Simulation summary

With r2SCAN, we obtain for Al1 Ir4 Ti3 (Pmma) a number of 3d electrons per titanium atom in filled states of 2.8, a band center ε_3d − EF of occupied Ti states of -3.11 eV, a number of 5d electrons per iridium atom in filled states of 8.0, a band center ε_5d − EF of occupied Ir states of -3.67 eV, a number of 3p electrons per aluminum atom in filled states of 2.4 and a band center ε_3p − EF of occupied Al states of -4.46 eV.
With r2SCAN, we obtain for Nb1 Sc14 Zr1 (Amm2) a number of 3d electrons per scandium atom in filled states of 1.8, a band center ε_3d − EF of occupied Sc states of -0.90 eV, a number of 4d electrons per zirconium atom in filled states of 3.3, a band center ε_4d − EF of occupied Zr states of -0.93 eV, a number of 4d electrons per niobium atom in filled states of 4.7 and a band center ε_4d − EF of occupied Nb states of -1.14 eV.
Calculations on Co5 La12 Ni1 (C2/m) with r²SCAN+rVV10 yield a number of 3d electrons per nickel atom in filled states of 8.8 and a band center ε_3d − EF of occupied Ni states of -2.37 eV.
With r2SCAN, we obtain for Au1 Ca1 Se3 Y1 (P2_1/m) a number of 4d electrons per yttrium atom in filled states of 1.9, a number of 5d electrons per gold atom in filled states of 9.7, a band center ε_5d − EF of occupied Au states of -4.36 eV, a number of 4p electrons per selenium atom in filled states of 4.9 and a band center ε_4p − EF of occupied Se states of -2.98 eV.
Calculations on Ca2 O6 Os1 Y1 (P2_1/c) with r2SCAN yield a number of 4d electrons per yttrium atom in filled states of 1.3, an occupied Y 4d band centre relative to the VBM of -3.97 eV, a number of 5d electrons per osmium atom in filled states of 5.2, an occupied Os 5d band centre relative to the VBM of -4.42 eV, a number of 2p electrons per oxygen atom in filled states of 5.1 and an occupied O 2p band centre relative to the VBM of -3.46 eV.
Calculations on Au2 Pd3 Sn2 (C2/m) with r2SCAN yield a number of 5p electrons per tin atom in filled states of 2.6 and a band center ε_5p − EF of occupied Sn states of -4.10 eV.
With r2SCAN, we obtain for Au2 Pd2 Zn7 (C2/m) a number of 4d electrons per palladium atom in filled states of 9.6, a band center ε_4d − EF of occupied Pd states of -3.32 eV, a number of 5d electrons per gold atom in filled states of 9.8, a band center ε_5d − EF of occupied Au states of -4.98 eV, a number of 3d electrons per zinc atom in filled states of 10 and a band center ε_3d − EF of occupied Zn states of -7.69 eV.
With r2SCAN, we obtain for Mn6 Sm1 Sn6 (P6/mmm) a number of 5d electrons per samarium atom in filled states of 2.5, a band center ε_5d − EF of occupied Sm states of -2.45 eV, a number of 3d electrons per manganese atom in filled states of 5.6, a band center ε_3d − EF of occupied Mn states of -3.04 eV, a number of 5s electrons per tin atom in filled states of 1.5 and a band center ε_5s − EF of occupied Sn states of -7.68 eV.
With r2SCAN, we obtain for Cu1 Pt3 Si4 Sr2 (P-4m2) a number of 5d electrons per platinum atom in filled states of 9.0, a band center ε_5d − EF of occupied Pt states of -4.19 eV, a number of 3d electrons per copper atom in filled states of 9.7, a band center ε_3d − EF of occupied Cu states of -3.40 eV, a number of 3p electrons per silicon atom in filled states of 3.1 and a band center ε_3p − EF of occupied Si states of -3.53 eV.
Calculations on Ga1 Pt2 Sr2 (C2/c) with r2SCAN yield a number of 5d electrons per platinum atom in filled states of 9.3, a band center ε_5d − EF of occupied Pt states of -3.16 eV, a number of 4s electrons per gallium atom in filled states of 1.5, a band center ε_4s − EF of occupied Ga states of -6.30 eV, a number of 4p electrons per gallium atom in filled states of 2.6 and a band center ε_4p − EF of occupied Ga states of -2.61 eV.
Calculations on C12H14ClNO2S (P-1) with r²SCAN+rVV10 yield a number of 2p electrons per nitrogen atom in filled states of 3.8, an occupied N 2p band centre relative to the VBM of -3.20 eV, a number of 3p electrons per sulfur atom in filled states of 3.9, an occupied S 3p band centre relative to the VBM of -2.34 eV, a number of 3p electrons per chlorine atom in filled states of 5.1 and an occupied Cl 3p band centre relative to the VBM of -3.07 eV.
Calculations on Al1 Ga4 La2 Ni3 (P-4m2) with r2SCAN yield a number of 5d electrons per lanthanum atom in filled states of 2.2, a band center ε_5d − EF of occupied La states of -2.40 eV, a number of 4f electrons per lanthanum atom in filled states of 0.2, a band center ε_4f − EF of occupied La states of -1.52 eV, a number of 3d electrons per nickel atom in filled states of 8.9 and a band center ε_3d − EF of occupied Ni states of -1.66 eV.
With r²SCAN+U+rVV10, we obtain for (NH4)3Fe(PO3F)2F2 (P21/m) a number of 3p electrons per phosphorus atom in filled states of 1.1, an occupied P 3p band centre relative to the VBM of -4.83 eV, a number of 2p electrons per oxygen atom in filled states of 5.1, an occupied O 2p band centre relative to the VBM of -2.46 eV, a number of 2p electrons per fluorine atom in filled states of 5.6 and an occupied F 2p band centre relative to the VBM of -3.69 eV.
With r2SCAN, we obtain for BaYScO4 (Pnma) a number of 5p electrons per barium atom in filled states of 5.9, an occupied Ba 5p band centre relative to the VBM of -10.84 eV, a number of 4d electrons per yttrium atom in filled states of 1.2, an occupied Y 4d band centre relative to the VBM of -2.22 eV, a number of 3d electrons per scandium atom in filled states of 1.3 and an occupied Sc 3d band centre relative to the VBM of -2.27 eV.
Calculations on Cu2 F9 K3 Na1 (P-3m1) with r2SCAN yield a number of 3p electrons per potassium atom in filled states of 6.0, an occupied K 3p band centre relative to the VBM of -11.46 eV, a number of 3d electrons per copper atom in filled states of 8.9, an occupied Cu 3d band centre relative to the VBM of -3.40 eV, a number of 2p electrons per fluorine atom in filled states of 5.7 and an occupied F 2p band centre relative to the VBM of -3.42 eV.
With r2SCAN, we obtain for Mn1 Se2 Tl1 (R-3m) a number of 6s electrons per thallium atom in filled states of 1.8, a band center ε_6s − EF of occupied Tl states of -5.08 eV, a number of 6p electrons per thallium atom in filled states of 1.1, a number of 3d electrons per manganese atom in filled states of 5.3, a band center ε_3d − EF of occupied Mn states of -3.45 eV and a number of 4p electrons per selenium atom in filled states of 4.7.
With r2SCAN, we obtain for Cu1 Ir3 Rh2 (C2/c) a number of 4d electrons per rhodium atom in filled states of 8.2, a band center ε_4d − EF of occupied Rh states of -3.13 eV, a number of 5d electrons per iridium atom in filled states of 7.8, a band center ε_5d − EF of occupied Ir states of -3.72 eV, a number of 3d electrons per copper atom in filled states of 9.7 and a band center ε_3d − EF of occupied Cu states of -2.78 eV.
Calculations on F8 Fe1 Tc2 (P-1) with r²SCAN+U yield a number of 3d electrons per iron atom in filled states of 6.1, an occupied Fe 3d band centre relative to the VBM of -3.26 eV, a number of 4d electrons per technetium atom in filled states of 4.9, an occupied Tc 4d band centre relative to the VBM of -4.07 eV, a number of 2p electrons per fluorine atom in filled states of 5.6 and an occupied F 2p band centre relative to the VBM of -5.29 eV.
Calculations on Pt2 Sn1 Y1 (Cmcm) with r2SCAN yield a number of 4d electrons per yttrium atom in filled states of 2.0, a band center ε_4d − EF of occupied Y states of -2.93 eV, a number of 5d electrons per platinum atom in filled states of 9.0, a band center ε_5d − EF of occupied Pt states of -3.35 eV, a number of 5s electrons per tin atom in filled states of 1.4 and a band center ε_5s − EF of occupied Sn states of -7.96 eV.
With r²SCAN+rVV10, we obtain for C16H13ClO3S (P-1) a number of 3p electrons per sulfur atom in filled states of 1.6, an occupied S 3p band centre relative to the VBM of -7.49 eV, a number of 3p electrons per chlorine atom in filled states of 5.1 and an occupied Cl 3p band centre relative to the VBM of -3.44 eV.
With r2SCAN, we obtain for ScRuIrSi (F-43m) a number of 3p electrons per silicon atom in filled states of 2.8 and a band center ε_3p − EF of occupied Si states of -5.30 eV.
Calculations on Cu1 Te2 Y3 (C2/m) with r²SCAN+rVV10 yield a number of 4d electrons per yttrium atom in filled states of 2.2, a band center ε_4d − EF of occupied Y states of -2.39 eV, a number of 3d electrons per copper atom in filled states of 9.7, a band center ε_3d − EF of occupied Cu states of -3.27 eV, a number of 5s electrons per tellurium atom in filled states of 1.6 and a band center ε_5s − EF of occupied Te states of -12.29 eV.
With r²SCAN+U, we obtain for Sr2MnAsO6 (I4/m) a number of 3d electrons per manganese atom in filled states of 4.9, an occupied Mn 3d band centre relative to the VBM of -3.83 eV, a number of 4s electrons per arsenic atom in filled states of 0.6, an occupied As 4s band centre relative to the VBM of -10.01 eV, a number of 4p electrons per arsenic atom in filled states of 1.1 and an occupied As 4p band centre relative to the VBM of -6.30 eV.
Calculations on Fe1 K1 Rh1 Se3 (P-1) with r2SCAN yield a number of 3p electrons per potassium atom in filled states of 6.0, an occupied K 3p band centre relative to the VBM of -14.74 eV, a number of 3d electrons per iron atom in filled states of 6.5, an occupied Fe 3d band centre relative to the VBM of -3.45 eV, a number of 4d electrons per rhodium atom in filled states of 8.0 and an occupied Rh 4d band centre relative to the VBM of -2.80 eV.
Calculations on Mn1 Sc1 Si2 Zr1 (C2/m) with r2SCAN yield a number of 3p electrons per silicon atom in filled states of 3.2 and a band center ε_3p − EF of occupied Si states of -3.32 eV.
Calculations on SrCaPdO3 (Imm2) with r2SCAN yield a number of 4d electrons per palladium atom in filled states of 8.6, an occupied Pd 4d band centre relative to the VBM of -2.68 eV, a number of 2p electrons per oxygen atom in filled states of 5.2 and an occupied O 2p band centre relative to the VBM of -2.88 eV.
Calculations on C10H20MnO12 (P-1) with r²SCAN+U+rVV10 yield a number of 3d electrons per manganese atom in filled states of 5.2, an occupied Mn 3d band centre relative to the VBM of -2.23 eV, a number of 1s electrons per hydrogen atom in filled states of 0.5, an occupied H 1s band centre relative to the VBM of -7.23 eV, a number of 2p electrons per carbon atom in filled states of 2.5 and an occupied C 2p band centre relative to the VBM of -5.69 eV.
Calculations on Mg5 Zn4 (P6_3/mcm) with r2SCAN yield a number of 3d electrons per zinc atom in filled states of 10 and a band center ε_3d − EF of occupied Zn states of -7.65 eV.
Calculations on F5 O7 V4 (P1) with r²SCAN+U yield a number of 3d electrons per vanadium atom in filled states of 2.8, an occupied V 3d band centre relative to the VBM of -4.24 eV, a number of 2p electrons per oxygen atom in filled states of 4.6, an occupied O 2p band centre relative to the VBM of -3.31 eV, a number of 2p electrons per fluorine atom in filled states of 5.6 and an occupied F 2p band centre relative to the VBM of -4.52 eV.
Calculations on BaPtGe2 (Cmcm) with r2SCAN yield a number of 5p electrons per barium atom in filled states of 6.0, a band center ε_5p − EF of occupied Ba states of -13.21 eV, a number of 5d electrons per platinum atom in filled states of 9.0, a band center ε_5d − EF of occupied Pt states of -3.57 eV, a number of 4s electrons per germanium atom in filled states of 1.6 and a band center ε_4s − EF of occupied Ge states of -8.37 eV.
With r2SCAN, we obtain for N3 Ta1 Y1 Zr1 (P2_1/m) a number of 4d electrons per yttrium atom in filled states of 1.6, a band center ε_4d − EF of occupied Y states of -3.84 eV, a number of 4d electrons per zirconium atom in filled states of 2.4, a band center ε_4d − EF of occupied Zr states of -3.77 eV, a number of 5d electrons per tantalum atom in filled states of 3.3 and a band center ε_5d − EF of occupied Ta states of -3.59 eV.
Calculations on Cl3 F6 Sb1 (Cmce) with r²SCAN+rVV10 yield a number of 2p electrons per fluorine atom in filled states of 5.6 and an occupied F 2p band centre relative to the VBM of -2.82 eV.